crystal	space group	method	result
ErCu4Al8	I4/mmm	r²SCAN	ρλ along the worst axis 18.0 ×10⁻¹⁶ Ω m²
Sc4RhIr2Ga	R-3m	r²SCAN	ρλ along the worst axis 17.5 ×10⁻¹⁶ Ω m²
CaMg2Al9	R-3m	r²SCAN	ρλ along the worst axis 12.3 ×10⁻¹⁶ Ω m²
MgCu5Ga7	Imm2	r²SCAN	ρλ along the worst axis 19.0 ×10⁻¹⁶ Ω m²
Sr3Zn3In2	Cmcm	r²SCAN	ρλ along the worst axis 41.9 ×10⁻¹⁶ Ω m²
Ag2Al3	P-1	r²SCAN	ρλ along the worst axis 10.7 ×10⁻¹⁶ Ω m²
Y3Mg2C	Cmmm	r²SCAN	ρλ along the worst axis 59.6 ×10⁻¹⁶ Ω m²; transport spin polarization Pt -32 %
ZrTaGe2Sb2	P4mm	r²SCAN	ρλ along the worst axis 80.3 ×10⁻¹⁶ Ω m²
SrPd2Ag	R-3m	r²SCAN	ρλ along the worst axis 26.4 ×10⁻¹⁶ Ω m²
LaNiRhSbP	P4/nmm	r²SCAN	ρλ along the worst axis 26.7 ×10⁻¹⁶ Ω m²
LiBaTl4	Cmcm	r²SCAN	ρλ along the worst axis 24.2 ×10⁻¹⁶ Ω m²
Sc2RuC2	P4/mbm	r²SCAN	ρλ along the worst axis 37.6 ×10⁻¹⁶ Ω m²
CaY2Cu4Ga2	C2/m	r²SCAN	ρλ along the worst axis 28.2 ×10⁻¹⁶ Ω m²
LaRhGa3	Cmcm	r²SCAN	ρλ along the worst axis 34.0 ×10⁻¹⁶ Ω m²
CuNiPtS4	Imma	r²SCAN	ρλ along the worst axis 62.9 ×10⁻¹⁶ Ω m²; transport spin polarization Pt 100 %
TiIrAu	C2/m	r²SCAN	ρλ along the worst axis 19.6 ×10⁻¹⁶ Ω m²
Sc2Ir5InB2	P4/mbm	r²SCAN	ρλ along the worst axis 103 ×10⁻¹⁶ Ω m²
La5Si3O	I4/mcm	r²SCAN	ρλ along the worst axis 70.7 ×10⁻¹⁶ Ω m²; transport spin polarization Pt 17 %
Ba2Ta15O32	R-3	r²SCAN	ρλ along the worst axis 120 ×10⁻¹⁶ Ω m²
MnPt12In3	P4/mmm	r²SCAN	ρλ along the worst axis 16.3 ×10⁻¹⁶ Ω m²; transport spin polarization Pt 3 %
Sc2Ni6B	R-3m	r²SCAN	ρλ along the worst axis 24.4 ×10⁻¹⁶ Ω m²
Ca2La	C2/m	r²SCAN	ρλ along the worst axis 120 ×10⁻¹⁶ Ω m²
La3Pd2Sn7	Cmmm	r²SCAN	ρλ along the worst axis 53.5 ×10⁻¹⁶ Ω m²
Ca2AuGe3	Fmmm	r²SCAN	ρλ along the worst axis 104 ×10⁻¹⁶ Ω m²